Computed values

| compound | space group | system | functional | result |
|---|---|---|---|---|
| MoIrGa | F4̄3m, cubic | - | vdW-DF-cx | V/N 17.0 Å³ per atom |
| 2H delafossite AgCoO₂ | - | temperature: 300 | Boltzmann equation in PET-MAD, on a structure that the potential relaxed and DFT didn't | off-diagonal fraction κOD/κL at 300 K (phonon Boltzmann transport, MLFF) 1 %; four-phonon scattering fraction for heat-carrying phonons at 300 K (BTE, MLIP) 7 %; MFP below which phonons contribute 50% of κ_lat at 300 K (ML potential, BTE) 83.4 nm |
| Li₂TaNbO₆ | R3, rhombohedral | - | r2SCAN+rVV10 | highest Γ-point phonon frequency without LO–TO splitting 905 1/cm; frequency of the most intense Raman mode in the 120–400 cm⁻¹ range 234 1/cm; Raman scattering efficiency of the strongest peak in the 120–400 cm⁻¹ range 645.5 10⁻⁹ per cm and steradian; total Raman efficiency S_tot in the 120–400 cm⁻¹ window without LO lines 2284.6 10⁻⁹ per cm and steradian; Raman area ratio A_peak/A_total (strongest peak within 120–400 cm⁻¹ over full spectrum) 17 % |
| Ti₂SnO₅ | P2₁/c, monoclinic | - | hybrid DFT (HSE06) | calculated Eg 2.84 eV |